| crystal | symmetry | case | theory | remark | result |
|---|---|---|---|---|---|
| TiNb | Pm-3m | - | DFT-r2SCAN | - | unit-cell parameter a 3.260 angstrom; theoretical density 6.749 g/cm^3; avg. NN distance rNN 2.823 angstrom; minimum atomic pair distance r_min 2.823 angstrom |
| H6AlO4I | C2/c | - | DFT-r2SCAN | doubtful | b 13.80 angstrom |
| Ti4MoC5 | R-3m | Zr substituting for Ti (site 1 of 2), 25% Zr | PBEsol+DMFT | - | maximum PM-phase persistent d-shell moment 0.091 μB; largest instantaneous d-electron local moment 1.729 μB |
| ScAg2InO4 | P-3m1 | - | DFT-r2SCAN | doubtful | mh* (harmonic average over directions) 0.778 m_e |
| CoCu3Al5 | I-4m2 | - | DFT-r2SCAN | doubtful | cell volume per atom 15.3 Å3/atom |
| HgInTeI | P3m1 | - | HSE06+D3(BJ) | - | bulk modulus B0 25 GPa |
| La3CuO6 | Cmc2_1 | neutral La self-interstitial, 40-atom cell, from the pure elements | BEEF-vdW | doubtful: it includes the strain energy of another functional's geometry | formation energy E_f -5.22 eV |
| Ti2FeIr | Fm-3m | neutral O interstitial, 32-atom cell, from the pure elements | DFT-PBEsol | - | formation energy E_f -2.54 eV |
| Mo2SSe2Te | - | O substituting for S in a sheet, 1 in 6 | DFT-HSE06 | - | calculated max. energy gap near EF 1.822 eV; calculated energy of the lowest unoccupied state relative to the highest occupied state 1.822 eV |
| In3P2As | P63mc | neutral As-on-In antisite (next to 3 As and 1 P), 36-atom cell | MS2 | - | cell spin magnetic moment 0.000 μB; highest spin magnetic moment among all atomic sites 0.000 μB |
| Hf2ZrTi2S10 | C2/m | free-standing 2D crystal, 1 layer | r2SCAN+D3(BJ) | - | avg. NN distance rNN 2.469 angstrom; thickness d from the bottommost to the topmost atom 2.918 angstrom; unit-cell parameter a 3.561 angstrom; b 30.77 angstrom |
| Ga2Al3N4P | R3m | neutral missing N atom (site 2 of 4), 30-atom cell, from the pure elements | DFT (LDA) | doubtful: it includes the strain energy of another functional's geometry | formation energy E_f 3.69 eV |
| MgZn6Ga2 | Immm | neutral missing Ga atom, 27-atom cell | DFT-PBEsol | - | electronic DOS in a window of about ±0.4 eV centered on the Fermi energy 0.317 states/eV per atom |
| ilmenite-type CaSnO3 | - | Na substituting for Ca, 1 in 8 | DFT-r2SCAN | - | cell spin magnetic moment 1 μB; highest spin magnetic moment among all atomic sites 0.088 μB |
| RuIn2 | P4/mmm | - | PET-OMAD-S (machine-learned potential) | - | cell volume per atom 20.8 Å3/atom |
| NbFe2In | Fm-3m | (110) facet, 8.6 Å film | MS-PBEl | - | work function Φ 4.27 eV |